Simulation summary

Crystal  Case  Theory  Remark  Result
gas-phase dissociation AlH2(NMe2)⁺ → AlH(NMe2) + H⁺  -  ωB97M-V//ωB97X-D3(BJ)  not checked against measurements  reaction energy for dissociation at 0 K 9.08 eV
non-crystalline In–Ga–Zn oxide with [In]:[Ga]:[Zn] = 2:3:1  In atom (neighbours O at 2.08, 2.09, 2.16 and 2.22 Å; nearest metal Ga at 2.95 Å; 2.04 Å from the defect) with the most spin in its sphere at an O vacancy (charge +1; the missing O was bonded to 3 In; nearest metals In at 2.0 Å, In at 2.1 Å, In at 2.5 Å, Zn at 3.4 Å and Ga at 3.5 Å)  HSE06 on r2SCAN geometries  not checked against measurements; a learned potential made the glass; this method's Ga and In couplings were 30 to 70% too small in two measured radicals; the isotropic part lacks core polarization; this form is never the stable one in HSE06  ¹¹⁵In isotropic hyperfine coupling constant 2697 MHz; ¹¹⁵In HFCC (smallest-magnitude principal component) 2630 MHz; ¹¹⁵In hyperfine coupling tensor principal component (intermediate in magnitude) 2632 MHz; ¹¹⁵In hyperfine interaction along the principal axis of strongest coupling 2831 MHz
InGaZnO$_{4}$ in the amorphous state  O atom (bonded to 1 In, 1 Ga and 1 Zn; to 1 In, 2 Ga and 1 Zn without the defect; 1.29 Å from the defect) at an O vacancy (charge +2; the missing O was bonded to 2 In and 1 Zn; nearest metals In at 2.2 Å, Ga at 2.4 Å, Zn at 2.7 Å, Ga at 3.0 Å and In at 3.0 Å)  r2SCAN  not checked against measurements; a learned potential made the glass; without the cell's charged background, about 0.2 eV higher per unit of positive charge; with the core hole its sign may differ  initial-state oxygen 1s core-electron binding energy minus its mean value in the film without defects -0.04 eV; O 1s binding energy shift in the initial-state approximation, relative to the same atom without the defect -0.41 eV
GaMe3 adsorbed on hydroxylated anatase TiO2(001), with 4.7 terminal OH per nm²  non-dissociative adsorption, θ = 0.78 nm⁻²  r2SCAN+rVV10  the real surface's reconstruction is left out  shortest bond length between an Ga atom of the adsorbate and an O atom of the surface 2.13 Å; largest change in gallium-carbon bond length on adsorption 0.024 Å
amorphous HfO2 with 6.7 OH per nm²  tetrakis(ethylmethylamido)hafnium adsorbed on a full inhibitor layer of (dimethylamino)trimethylsilane (bound by SiMe3(NMe2) + H* → SiC3H9* + C2H7N; 2.5 per nm²), less one molecule per cell,, 1.19 nm² cell  ωB97M-V//r2SCAN+rVV10  not checked against measurements; crowded by its periodic images; one patch of a glass that a learned potential made  ΔE$_{ads}$ for the molecularly adsorbed state (negative = stable) -1.40 eV
α-PbO$_{2}$-type (TiO$_{2}$)_16 cell with La occupying 1 and Ta occupying 1 of the Ti positions  energetically preferred among sampled configurations, mechanically free  r2SCAN+rVV10  this method missed its lab check; the rutile cell is partly reconstructed; the rutile cell can't hold a distortion that may lower it; the α-PbO2-type cell is partly reconstructed; these methods wrongly put other TiO2 phases below rutile; the α-PbO2-type cell's phonons weren't tested  total energy with respect to the rutile phase -73.3 meV per formula unit
reaction of adsorbed cyclo[C(CHC)CCHCHCH] with adsorbed O to adsorbed cyclo[C(CHC)CCCHCH] and OH on Ru(0001)  -  harmonic transition-state theory on RPBE//rev-vdW-DF2  -  log10 of the forward rate constant in s⁻¹ at 200 °C, per site at unit coverages -3.9; log10 of the forward rate constant in s⁻¹ at 300 °C, per site at unit coverages -1.0; log10 of the forward rate constant in s⁻¹ at 400 °C, per site at unit coverages 1.1; log10 of the reverse rate coefficient in s⁻¹ per surface site at 300 °C, for unit coverages of the reacting species 5.4
an isolated pair of neutral Mg and In atoms  lowest electronic state found, spin-unrestricted  scalar-relativistic r2SCAN  -  ⟨S²⟩ value at R = 1.8 Å 3.76; ⟨S²⟩ value at R = 2 Å 0.77; ⟨S²⟩ value at R = 2.2 Å 0.77; ⟨S²⟩ value at R = 2.4 Å 0.77; ⟨S²⟩ value at R = 2.6 Å 0.76; ⟨S²⟩ value at R = 2.8 Å 0.76